Calculated properties

1. orthorhombic FeTiH (#51): HSE06 (remark: doubtful: the cells may be in different spin or electronic states, so their differences needn't come from the stated change) cell volume per atom 9.2 Å3/atom
2. rhombohedral Ni₅O₈ (#166), substitutional sulfur impurity at the oxygen site (3-fold site), 1 in 16: PBEsol (remark: doubtful: the run may have ended in a false, metastable or unconverged electronic or spin state) spin polarization near the Fermi level -3.10 %
3. monoclinic Hg₈CdMgS₈Se₂ (#5): M06-2X computed energy band gap 2.88 eV
4. trigonal Pb₆AgZnLa₁₀ (#162): r2SCAN+SOC computed energy band gap 0.00 eV
5. orthorhombic Ga₂RhMg₃ (#71): PET-MAD-S 1.6 (machine-learned potential) (remark: doubtful: it relaxed to a cell whose proportions differ from the given one's by over 8%) frequency of the lowest Γ-point optical mode (negative values denote imaginary frequencies) 55.48 1/cm
6. tetragonal SrTeO₄ (#88), neutral interstitial oxygen, 24-atom cell, from the pure elements: PBEsol ΔEf 1.36 eV
7. rhombohedral Lu₄Ba₃O₉ (#155): SevenNet-l3i5 (machine-learned potential) bulk elastic modulus 107 GPa
8. orthorhombic Ti₂NiO₅ (#63), substitutional nitrogen impurity at the oxygen site (next to 1 Ni and 3 Ti), 1 in 30: r2SCAN+rVV10 total spin magnetic moment of the cell 11 μB, maximum atom-resolved spin moment 1.651 μB
9. rhombohedral InAuPdLa(112̄0) surface (#160), 7.1 Å film: optB88-vdW E_vac − EF 3.43 eV
10. orthorhombic RhMnCuSe₄ (#74): PBEsol (remark: not the ground state) N(E) within ~0.4 eV of EF 0.476 states/eV per atom, spin polarization near the Fermi level -10.00 %, maximum atom-resolved spin moment 2.806 μB
11. MoAl (P4/nmm), (100) surface, 4.8 Å film: HSEsol computed energy band gap 0.00 eV
12. tetragonal Ag₂KCsF₆ (#97): LDA (remark: doubtful) cell volume per atom 15.8 Å3/atom
13. Fe6GaGe (P-6m2), neutral Fe vacancy (site 1 of 2), 24-atom cell, from the pure elements: HSE06 (remark: doubtful: it includes the strain energy of another functional's geometry) ΔEf 0.55 eV
14. monoclinic Mo₄Se₂STe₅ (#8): LDA computed energy band gap 0.41 eV
15. NiPt₂Y₃, (110)-cut slab, about 12 Å thick ({110} on the underlying cubic axes), with Co for the outermost Pt: PBEsol E_vac − EF 3.32 eV
16. Fr2Ag4Cu2Te3S (Cm): PBEsol harmonic mean of the directional hole effective masses 0.522 m₀, formation energy referenced to the C2/m phases of FrAg₂CuTe₂ and FrAg₂CuS₂ 4.145 meV/atom
17. Y2Sc3AlN6 (Pm), neutral Al-on-Y antisite (site 2 of 2), 24-atom cell: GW (G0W0@r2SCAN) computed largest Eg near the Fermi energy 1.572 eV, computed gap between the highest occupied and lowest unoccupied levels 1.572 eV
18. monoclinic In₂Ba₃Ge₄(001) surface (#12), 17.4 Å film: r²SCAN average nearest-neighbor distance 2.891 Å, film thickness t from the outermost nuclear positions 15.65 Å, smallest interatomic separation 2.621 Å
19. monoclinic Pd₅La₃Si (#12), substitutional cobalt impurity at the palladium site (12-fold site), 1 in 20: r²SCAN unit-cell edge length a 10.66 Å, b-axis lattice constant 13.23 Å, c lattice constant 7.485 Å, ⟨d⟩ from the doped site to its 2 NNs 2.372 Å, atomic volume change ΔΩ/Ω0 -0.328 %
20. CuCoNiO4 (Imma), Cl substituting for O (next to 1 Co, 1 Cu and 2 Ni), 1 in 16: PBEsol substitution energy E_sub 2.08 eV
21. tetragonal Bi₂Ca₂RbCs (#99), neutral interstitial bismuth, 24-atom cell, from the pure elements: HSE06 (remark: doubtful: it includes the strain energy of another functional's geometry) ΔEf 1.29 eV
22. Li2SrSnSe4 (I-42m), (100) surface, 10.5 Å film: HSE06 surface energy 0.32 J/m2
23. monoclinic ZrRb₂Cl₄Br₂(010) surface (#12), 10.9 Å film: HSE06 conduction band minimum below the vacuum level 3.27 eV
24. monoclinic ScGeSbTe₄ (#8), substitutional tin impurity at the germanium site (site 1 of 2), 25% Sn: HSE06 (remark: doubtful) c lattice constant 12.11 Å, atomic volume change ΔΩ/Ω0 1.534 %